Simulation summary

## Ca₂₄RhRu₅O₃₆ in P3̄
r²SCAN results
mean atomic volume: 12.7 Å³/atom

## Ag₂BeSiS₄ in I4̄
r2SCAN+rVV10, harmonic results
lowest zone-centre optical mode frequency calculated with r2SCAN (negative if imaginary): 36 1/cm
r2SCAN maximum zone-center phonon frequency without the nonanalytic correction: 531 1/cm
lowest phonon frequency at cell-doubling wave vectors from r2SCAN (negative values denote imaginary modes): 34 1/cm
frequency of the most unstable phonon mode from r2SCAN (negative, or 0 if all modes are stable): 0 1/cm
maximum phonon energy ħω_max (r²SCAN): 577 1/cm
first moment of the normalized r2SCAN phonon density of states: 262 1/cm

## Sr₂Ir₂Ge in C2/c, (111̄) slab
r²SCAN results
meta-GGA (r2SCAN) adsorption energy for *O: -1.33 eV
meta-GGA (r2SCAN) adsorption energy for *C: 1.73 eV
r2SCAN adsorption energy of C relative to that of O: 3.054 eV

## VTe₃ in Cmcm
r2SCAN+rVV10 results
mean atomic volume: 25.2 Å³/atom

## BaO₃ in Aea2
r²SCAN results
calculated density: 4.59 g/cm³
decomposition energy ΔEd (compound minus competing phases): 103 meV atom⁻¹
cohesive energy of the solid: 4.11 eV/atom

## K₂GeAs₂ in Ibam, (010) slab
r²SCAN results
ionization energy: 2.96 eV

## Ca₂Si₅N₈ in Cc
r2SCAN+rVV10 results
net magnetization: 0.00 μB/atom

## CaTi3O7 in Pnma, Sc on Ca's site
the study of a defect in HSE06 (with r2SCAN's lattice and size correction) results
HSE06 donor ionization energy: 0.77 eV
HSE06 energy separation between the deepest defect level and the nearest band edge: 0.77 eV

## Y2InN in Cmcm
r²SCAN results
mean atomic volume: 20.5 Å³/atom

## Sb(PO4)(OH) in P-1
r²SCAN results
calculated density: 3.91 g/cm³
decomposition energy ΔEd (compound minus competing phases): 50 meV atom⁻¹
cohesive energy of the solid: 4.56 eV/atom

## lanthanum gallium garnet in Ia3̄d
PBEsol results
incompressibility: 156 GPa

## Mg₂(BO₃)F in Pnma
r²SCAN results
net magnetization: 0.00 μB/atom

## ZrMnGe₂ in Pbam
r²SCAN results
formation energy: -0.55 eV/atom

## Ga₂Si₂O₇ in C2/c
an optimally tuned hybrid (PBE-based, with a spin-orbit correction) results
computed smallest vertical gap minus fundamental gap at the optimally tuned hybrid level: 0.00 eV

## Mn2Fe3Ga3 in C2/m, (110) surface
r²SCAN results
surface energy per unit area: 1.45 J/m²

## CeAg₃Te₃ in R3̄, (112̄3) slab
r²SCAN results
meta-GGA (r2SCAN) adsorption energy for *O: 0.426 eV
OOH adsorption energy (r2SCAN): 2.80 eV
E_ads(O) − E_ads(OOH) (r²SCAN): -2.38 eV

## dysprosium oxide in P3̄m1
r²SCAN results
calculated density: 9.19 g/cm³
decomposition energy ΔEd (compound minus competing phases): 46 meV atom⁻¹
measured: Dy2O3 (cubic, Ia-3): density 8.17 g/cm³ (theoretical density)

## Fe₁₃Co₃ in P4/mmm
r²SCAN results
formation energy: -0.10 eV/atom

## indium bismuthide in P4/nmm, (101) slab
r2SCAN+rVV10 results
work function: 4.15 eV

## Na₂ZnO₂ in P2₁/c, (001) slab
r²SCAN results
surface energy per unit area: 0.76 J/m²

## Ba2Hf3O8 in C2/m, neutral O vacancy
r²SCAN results
change in total cell magnetization due to one vacancy: 0.00 Bohr magnetons

## Ba₈Au₅ in C2/m, (312̄) slab
r²SCAN results
work function: 2.40 eV

## KLi₂PTe₄ in I4̄2m, H interstitial defect
a hydrogen-like model (on r2SCAN+rVV10's band mass) results
remark: a hydrogen-like estimate
DD-RSH-CAM depth of the defect's deepest level from the nearer band edge: 0.08 eV
interstitial H donor level below the CBM (DD-RSH-CAM): 0.08 eV

## orthorhombic silver indium sulfide, H interstitial defect
a hydrogen-like model (on r2SCAN's band mass) results
remark: a hydrogen-like estimate
DD-RSH-CAM depth of the defect's deepest level from the nearer band edge: 0.02 eV
interstitial H donor level below the CBM (DD-RSH-CAM): 0.02 eV

## ZrTa2C2 in R-3m, (01-15) surface
the study of adsorption in HSE06+D4 (starting from r2SCAN's structures) results
ΔE_O* (HSE06+D4): -2.90 eV

## Pd₃Se₈ in R3̄
r2SCAN+rVV10 results
formation energy: -0.24 eV/atom

## L10 PtCd, (100) slab
r²SCAN results
work function: 4.21 eV

## Tl6Te3S in P21/c
r²SCAN results
mean atomic volume: 38.5 Å³/atom

## TmAuW₂O₈ in Pmmn, no spin
HSE06 results
formation energy: -2.20 eV/atom

## Pd₆SnSb in P4/mmm
r²SCAN results
computed band gap: 0.00 eV

## Sr₄SnO₆ in R3̄c
r²SCAN results
incompressibility: 98 GPa

## HfTiPd₆ in P6₃/mmc, C interstitial defect
r²SCAN results
C binding energy (one added atom): -2.24 eV
effective volume of one added carbon atom: 9.2 Å³
change in the cell's net magnetic moment due to a single carbon interstitial: 0.00 Bohr magnetons